When the gas-phase reaction Si(CH3)2(N(CH3)2)2 + cyclo[OSiH2OSiH2] → Si(CH3)2(N(CH3)2)(OSiH2OSiH2N(CH3)2) (second reactant: a molecular model of a siloxane ring of two Si; surface modeled: silica) is calculated with ωB97X-D3(BJ), the silicon–nitrogen distance across the broken bond in the product is 5.64 Å, the Mayer bond order of the broken Si-N bond in the product is 0.00, the length of the newly formed Si–O bond in the product is 1.65 Å, the MBO of the newly formed Si–O bond in the product is 1.10, the length of the newly formed Si–N bond in the product is 1.71 Å and the MBO of the newly formed Si–N bond in the product is 1.19. We ran PBE0-D3(BJ) on gaseous Si(hmds)(OMe)3 (hmds: bis(trimethylsilyl)amido) and found that its central-atom-to-ligand Si-N distance is 1.710 Å, its central-atom-to-ligand Si-O distance is 1.632 Å, its IAO charge on the central Si is 1.72 e and its q_Bader(Si), central atom is 3.24 e.